Calculations on hafnium indium carbide MAX phase (-2% uniaxial strain along [1-100]) with r2SCAN meta-GGA yield a N(E) within ~0.2 eV of EF of 0.236 states/eV per atom, a strain energy per atom of 6.089 meV/atom and a tension-positive uniaxial stress of -5.607 GPa.
Calculations on rhombohedral Y3AlO6 (R3) (at 6 GPa) with MACE-MPA-0 (machine-learned potential) yield a volume per atom of 13 Å3/atom.
Calculations on orthorhombic Ge2Si7C (Imm2) with HSE06 hybrid DFT yield a theoretical band gap Eg of 0.5 eV.
With WC, we obtain for hexagonal Y3RhAgPdGa3 (P-6) (+1.5% uniaxial strain along [11-20]) a N(E) within ~0.2 eV of EF of 0.786 states/eV per atom.
With r2SCAN meta-GGA, we obtain for rhombohedral Fe3Ni5 (R-3m) (at 2.5 GPa) a total magnetic moment per atom of 1.5 μB/atom.
With r2SCAN+D3(BJ), we obtain for hexagonal Al2TeSe (P-6m2) a theoretical min. direct gap of 1.704 eV.
Calculations on MnFeCo20Pd2 (Amm2) with HSE06 hybrid DFT yield a total magnetic moment per atom of 1.9 μB/atom.
Calculations on FeIn4 (Im-3m) with MS-B86bl yield a ΔHf of 0.1 eV atom⁻¹.
With GGA-PBEsol, we obtain for orthorhombic MnNi5Cu6 (Immm) a total magnetic moment per atom of 0.4 μB/atom.
Calculations on monoclinic Y6SiGe5 (C2) with GGA-PBEsol yield a volume per atom of 22 Å3/atom.
With r2SCAN meta-GGA, we obtain for K2LiBi (Cmcm) a lowest optical-branch frequency at the BZ center (negative for an imaginary mode) of 45.67 cm-1.
Calculations on Fe2PtAl3 (P4/mmm) with r2SCAN+rVV10 yield a theoretical band gap Eg of 0.0 eV.
Calculations on Ti2Al3Ir3 (R-3m) with HSE06 hybrid DFT yield a lowest optical-branch frequency at the BZ center (negative for an imaginary mode) of 84.21 cm-1.
With GGA-PBEsol, we obtain for PbTi2HfO6 (Fm-3m) (at 8 GPa) (remark: doubtful) a N(E) within ~0.2 eV of EF of 0.444 states/eV per atom and a largest on-site spin moment of 0.590 μB.
With r2SCAN meta-GGA, we obtain for cubic Ag2HfSeO6 (Fm-3m) (on the lattice of Ag2HfTeO6) a hole effective mass mh* harmonically averaged over directions of 2.348 m_0.
Calculations on rhombohedral GaAl4N2P3 (R3m) (-1.6% biaxial strain in the (10-10) plane) with PET-MAD-S 1.6 (machine-learned potential) yield a volume per atom of 16 Å3/atom.